First-principles data

* rhombohedral Mg2NCl (R-3m): HSE06 computed direct gap Eg^dir 3.71 eV
* orthorhombic KAg2P (Fddd): r2SCAN+rVV10 net spin moment 0.00 μB per atom
* cubic MoZn7 (Fm-3m): r2SCAN E_form -0.02 eV/atom
* cubic NaTcSiO6 (F-43m): r2SCAN, of the electrons alone, at long wavelengths index of refraction 3.021, birefringence Δn 0.000
* ZrSb2 (Pnma): r2SCAN+rVV10 width of the energy window where the principal components of Re ε differ in sign 0.00 eV, CIELAB chroma 3, lightness L* 77, CIELAB red–green component -1, color coordinate b* -2, minimum ħω_p over polarizations 1.43 eV
* B19 MoRh (Pmma): r2SCAN theoretical density 11.40 g/cm³, energy relative to competing phases 0 meV per atom, cohesive energy 5.73 eV/atom, DOS at EF 0.74 per eV per atom
* orthorhombic KNa2NiSn3 (Cmcm): r2SCAN+rVV10 net spin moment 0.00 μB per atom
* MoAgZn6 (Fm-3m): r2SCAN theoretical density 8.52 g/cm³, cohesive energy 2.20 eV/atom, DOS at EF 0.157 per eV per atom
* hexagonal LiCdGa (P-6m2): r2SCAN theoretical density 5.62 g/cm³, cohesive energy 2.02 eV/atom, DOS at EF 0.233 per eV per atom
* LiBa2Bi2Sb (I4mm): r2SCAN+rVV10 net spin moment 0.00 μB per atom
* orthorhombic ordered Ba0.5Ca0.5Au (Pmmn): r2SCAN volume 29.6 Å3/atom
* Ti4Mo3Zn (Im-3m): r2SCAN theoretical density 7.28 g/cm³, cohesive energy 4.72 eV/atom, DOS at EF 1.11 per eV per atom
* Li4CdN2 (R3m): r2SCAN+rVV10 with independent particles and r2SCAN+rVV10's gap, where absorption reaches 1 per μm absorption onset (α = 1 μm⁻¹) 1.21 eV
* orthorhombic SrMgF4 (Cmc21): r2SCAN, of the electrons alone, at long wavelengths index of refraction 1.448, birefringence Δn 0.024
* rhombohedral K2Sc2Se3S (R3m): r2SCAN+rVV10 electron large-polaron effective mass 1.044 m_e, Fröhlich polaron coupling constant αe of conduction-band electrons 1.74, large electron polaron binding energy 62.7 meV, hole Fröhlich coupling constant α 1.70, Fröhlich polaron binding energy for holes 59.8 meV, average energy of the polar LO modes 35 meV
* monoclinic Na3MnO4F2 (C2): r2SCAN+rVV10 volume 13.9 Å3/atom